First-principles data

* TeAsI (P21/m), +2.4% biaxial strain in the (100) plane, other dimensions held: r²SCAN+D3(BJ) hole mass (harmonic mean over directions) 0.898 m_e, energy relative to the unstrained cell 7.123 meV/atom, mean in-plane stress, positive in tension 1.381 GPa
* Au3Te6BrCl2 (No. 1): PBEsol lattice constant a 6.201 Å, lattice constant b 6.924 Å, lattice constant c 8.679 Å, density 7.375 g/cm³, mean distance to the nearest neighbour 2.716 Å
* IrNiAg2Al6 (Amm2): HISS theoretical band gap 0.00 eV
* NiAgGa4 (No. 123): r²SCAN lattice constant a 4.011 Å, lattice constant c 6.263 Å, density 7.342 g/cm³, mean distance to the nearest neighbour 2.466 Å, shortest distance from Ni to its first shell of neighbours 2.425 Å, longest distance from Ni to its first shell of neighbours 2.425 Å
* Cs2KRbS6 (No. 8): r²SCAN density 3.035 g/cm³, mean distance to the nearest neighbour 2.590 Å, lattice constant a 10.32 Å, lattice constant b 7.791 Å, lattice constant c 7.928 Å, β of the conventional cell 90.42 °
* Fr2Ni2Br3Cl3 (R-3m), on the lattice of Fr2Pd2Br3Cl3: r²SCAN net moment 0.40 μB/atom
* Hf2VS6 (No. 148), +3% biaxial strain in the (0001) plane: LDA density of states within about 0.2 eV of the Fermi level 0.560 states/eV per atom, spin polarisation near the Fermi level 93.78 %, largest spin moment on one atom 1.044 μB
* Li2BaGeSTeSe2 (Cm): PBEsol energy of formation -1.10 eV/atom
* Fe2Ni7 (No. 189): EAM (force field) volume 10.9 Å³/atom
* Al6N5As (No. 146), -0.5% biaxial strain in the (0001) plane: HSE06 theoretical smallest direct gap 3.302 eV, hole mass (harmonic mean over directions) 0.868 m_e, energy relative to the unstrained cell 0.767 meV/atom, mean in-plane stress, positive in tension -2.006 GPa
* C6Br6 (No. 14): HSE06+D3 mean electron mass 0.61 m_e
* Zr5NbC5 (No. 12), +1.5% uniaxial strain along [001]: r²SCAN lattice constant a 10.39 Å, lattice constant b 4.651 Å, lattice constant c 6.707 Å, density 6.591 g/cm³, mean distance to the nearest neighbour 2.285 Å, shortest distance from C to its first shell of neighbours 2.254 Å